Computed values

According to HSE06, the O-site N dopant in a-InGaZnO4 (O site, original bond lengths 1.89 Å (Ga), 2.02 Å (Zn), 2.18 Å (In)) (remark: a learned potential made the glass; not checked against measurements, and a related check on crystals missed; one site in one model) has a reaction energy Er for occupying the vacant O site from ½N2 (charge state going from 0 to -1, electron chemical potential at the CBM, negative if downhill) of -0.53 eV and a reaction energy Er for occupying the vacant O site from ½N2 (charge state going from +2 to -1, electron chemical potential at the CBM, negative if downhill) of -0.32 eV.